DFT results

[r²SCAN] amorphous InGaZnO4 (a-InGaZnO4), Ga atom (bonded to 4 O; 2.35 Å from the defect) at interstitial H (charge +1; as a hydroxyl; nearest metals Ga at 2.4 Å, Zn at 2.5 Å, In at 2.7 Å, Ga at 2.8 Å and In at 3.1 Å) (remark: not checked against measurements; a learned potential made the glass; without the cell's charged background, about 0.2 eV higher per unit of positive charge; with the core hole its sign may differ): initial-state Ga 1s binding energy relative to the average for gallium in the defect-free film = 0.05 eV, initial-state contribution to the Ga 1s binding energy shift, referenced to the same atom with no defect present = 0.31 eV
[r²SCAN] amorphous Ga2O3 (a-Ga2O3), Ga atom (bonded to 5 O; 2.68 Å from the defect) at an O vacancy holding two H (charge 0; as two H on metals; the missing O was bonded to 3 Ga; nearest metals Ga at 1.6 Å, Ga at 1.8 Å, Ga at 2.7 Å, Ga at 2.8 Å and Ga at 3.4 Å) (remark: not checked against measurements; a learned potential made the glass; with the core hole its sign may differ): initial-state Ga 1s binding energy relative to the average for gallium in the defect-free film = 0.83 eV, initial-state contribution to the Ga 1s binding energy shift, referenced to the same atom with no defect present = 0.64 eV
[r²SCAN] amorphous multicomponent oxide with In, Ga and Zn cations in a mole ratio of 1:3:2, Ga atom (neighbours O at 1.85, 1.89, 1.97 and 2.20 Å; H at 1.71 Å; nearest metal Ga at 2.82 Å; 1.71 Å from the defect) at an O vacancy holding one H (charge +1; as H on metal; the missing O was bonded to 1 In, 1 Ga and 1 Zn; nearest metals Zn at 1.7 Å, Ga at 2.0 Å, In at 2.6 Å, Ga at 3.1 Å and Ga at 3.2 Å) (remark: not checked against measurements; a learned potential made the glass; without the cell's charged background, about 0.2 eV higher per unit of positive charge; with the core hole its sign may differ): initial-state Ga 1s binding energy relative to the average for gallium in the defect-free film = 0.68 eV, initial-state contribution to the Ga 1s binding energy shift, referenced to the same atom with no defect present = 0.49 eV
[r²SCAN] amorphous multicomponent oxide with In, Ga and Zn cations in a mole ratio of 1:1:4, Ga atom (bonded to 4 O; 3.81 Å from the defect) (the higher in shift of 2 such) at interstitial H (charge -1; as H on metal; nearest metals Zn at 1.6 Å, Zn at 1.7 Å, Zn at 2.9 Å, Ga at 3.2 Å and In at 3.5 Å) (remark: not checked against measurements; a learned potential made the glass; usually not the lowest form at this charge; includes a lasting rearrangement of the glass; without the cell's charged background, about 0.2 eV higher per unit of positive charge; with the core hole its sign may differ): initial-state Ga 1s binding energy relative to the average for gallium in the defect-free film = 0.22 eV, initial-state contribution to the Ga 1s binding energy shift, referenced to the same atom with no defect present = -0.23 eV